According to HSE06, a S_{O} center in HfZrO4 (Pc, no. 7) (polar orthorhombic phase, Hf and Zr in alternate (001) planes, charge +3, spin 1/2, on the O site with 2 Hf and 1 Zr at a mean 2.11 Å, about C1 symmetry, nucleus: Hf with 6 O at 1.97 to 2.31 Å and 1 S at 2.51 Å, 2.51 Å from the atom with the most spin) (remark: this charge is never the stable one; the isotropic part lacks core polarization) has a ¹⁷⁷Hf principal hyperfine coupling constant (smallest in magnitude) of 75.6 MHz, a hafnium-177 hyperfine interaction tensor eigenvalue with the middle absolute value of 77.6 MHz and a largest-magnitude principal value of the ¹⁷⁷Hf hyperfine tensor of 118 MHz.